First-principles data

CCSD(T)//ωB97X-D3(BJ) predicts that the gas-phase ion-pair dissociation e⁻ + AlBr₃ → AlBr₂⁺ + Br⁻ + e⁻ (remark: not checked against measurements) has a 0 K thermochemical limit for the reaction of 8.48 eV. B2GP-PLYP-D3(BJ)//ωB97X-D3(BJ) predicts that the appearance of Br⁺ from gaseous MoCl₂Br under electron impact (co-products: MoCl₂ + 2 e⁻) (remark: not checked against measurements) has a 0 K thermochemical limit for the reaction of 15.10 eV. PBE0-D3(BJ)//ωB97X-D3(BJ) gives the gas-phase ion-pair formation e⁻ + Ir(acac)(CO)2 → Ir(acac)(CO)⁻ + CO⁺ + e⁻ (acac: acetylacetonato) (remark: not checked against measurements) a 0 K thermochemical limit for the reaction of 15.51 eV. ωB97M-V//ωB97X-D3(BJ) predicts that the gas-phase dissociative electron attachment e⁻ + ZrCl3(NHtBu) → ZrCl3 + NHtBu⁻ (remark: not checked against measurements) has a 0 K thermochemical limit for the reaction of 3.41 eV. r2SCAN-D4//ωB97X-D3(BJ) gives the reaction TiH₃(SH)(g) + e⁻ → TiH₂(SH)(g) + H⁻(g) (remark: not checked against measurements) a 0 K thermochemical limit for the reaction of 1.75 eV. CCSD(T)//ωB97X-D3(BJ) predicts that the gas-phase ion-pair formation e⁻ + InH3(SMe2) → InH3⁻ + Me2S⁺ + e⁻ (remark: not checked against measurements) has a 0 K thermochemical limit for the reaction of 8.75 eV. ωB97M-V//ωB97X-D3(BJ) predicts that the appearance of H⁺ from gaseous WH₂F₃ under electron impact (co-products: WHF₃ + 2 e⁻) (remark: not checked against measurements) has a 0 K thermochemical limit for the reaction of 15.56 eV. B2GP-PLYP-D3(BJ)//ωB97X-D3(BJ) gives the gas-phase dissociative ionization e⁻ + GeH2(CF3) → GeH(CF3)⁺ + H + 2 e⁻ (remark: not checked against measurements) a 0 K thermochemical limit for the reaction of 11.69 eV. B2GP-PLYP-D3(BJ)//ωB97X-D3(BJ) gives W(CO)₅⁻ formation from gaseous W(CO)₅(PH₃) by electron-induced dipolar dissociation with loss of PH₃⁺ (remark: not checked against measurements) a 0 K thermochemical limit for the reaction of 9.40 eV. ωB97M-V//ωB97X-D3(BJ) predicts that the gas-phase dissociative ionization e⁻ + RhMe(CO) → RhMe + CO⁺ + 2 e⁻ (remark: not checked against measurements; a ground state's spin is unsure) has a 0 K thermochemical limit for the reaction of 16.04 eV. B2GP-PLYP-D3(BJ)//ωB97X-D3(BJ) gives the gas-phase dissociative electron attachment e⁻ + InH2(tBu) → InH(tBu) + H⁻ (remark: not checked against measurements) a 0 K thermochemical limit for the reaction of 2.33 eV. PBE0-D3(BJ)//ωB97X-D3(BJ) gives gas-phase negative ion formation via e⁻ + SiCl₃ → SiCl₂⁻ + Cl (remark: not checked against measurements) a 0 K thermochemical limit for the reaction of 1.69 eV. CCSD(T)//ωB97X-D3(BJ) predicts that gas-phase negative ion formation via e⁻ + ClF₄ → ClF₃⁻ + F (remark: not checked against measurements) has a 0 K thermochemical limit for the reaction of -2.97 eV. r2SCAN-D4//ωB97X-D3(BJ) predicts that gas-phase negative ion formation via e⁻ + CoO(OH) → Co(OH)⁻ + O (remark: not checked against measurements) has a 0 K thermochemical limit for the reaction of 3.75 eV. ωB97M-V//ωB97X-D3(BJ) gives the gas-phase dissociative ionization e⁻ + SiH3Me → SiH3 + CH3⁺ + 2 e⁻ (remark: not checked against measurements) a 0 K thermochemical limit for the reaction of 13.55 eV. r2SCAN-D4//ωB97X-D3(BJ) predicts that the gas-phase dissociative electron attachment e⁻ + CoO2 → CoO⁻ + O (remark: not checked against measurements; a ground state's spin is unsure) has a 0 K thermochemical limit for the reaction of 2.29 eV. B2GP-PLYP-D3(BJ)//ωB97X-D3(BJ) gives the gas-phase dissociative electron attachment e⁻ + Nb(NtBu)Cl → Nb(NtBu)⁻ + Cl (remark: not checked against measurements; spin-contaminated) a 0 K thermochemical limit for the reaction of 4.04 eV. PBE0-D3(BJ)//ωB97X-D3(BJ) gives the gas-phase dissociative electron attachment e⁻ + Ge(NHMe)(NEtMe) → Ge(NEtMe) + NHMe⁻ (remark: not checked against measurements) a 0 K thermochemical limit for the reaction of 2.90 eV. PBE0-D3(BJ)//ωB97X-D3(BJ) predicts that the gas-phase dissociative electron attachment e⁻ + SiMe2(NEt2) → SiMe2 + NEt2⁻ (remark: not checked against measurements) has a 0 K thermochemical limit for the reaction of 2.35 eV. r2SCAN-D4//ωB97X-D3(BJ) predicts that the gas-phase dissociative ionization e⁻ + CuCp(N2) → Cu(N2)⁺ + Cp + 2 e⁻ (remark: not checked against measurements) has a 0 K thermochemical limit for the reaction of 10.74 eV. r2SCAN-D4//ωB97X-D3(BJ) predicts that the gas-phase dissociative electron attachment e⁻ + CrO2H(OiPr) → CrO2H⁻ + OiPr (remark: not checked against measurements; the double hybrid and the other functionals disagree) has a 0 K thermochemical limit for the reaction of 1.14 eV. PBE0-D3(BJ)//ωB97X-D3(BJ) gives the gas-phase ion-pair dissociation e⁻ + MoHF₂ → MoF₂⁺ + H⁻ + e⁻ (remark: not checked against measurements) a 0 K thermochemical limit for the reaction of 10.79 eV. r2SCAN-D4//ωB97X-D3(BJ) predicts that the gas-phase ion-pair formation e⁻ + Ir(acac)(chd) → Ir(acac)⁻ + chd⁺ + e⁻ (acac: acetylacetonato, chd: 1,3-cyclohexadiene) (remark: not checked against measurements; a ground state's spin is unsure) has a 0 K thermochemical limit for the reaction of 11.36 eV. ωB97M-V//ωB97X-D3(BJ) predicts that dissociative electron attachment to gas-phase PH₂(SH) producing PH₂⁻ and SH (remark: not checked against measurements) has a 0 K thermochemical limit for the reaction of 1.61 eV.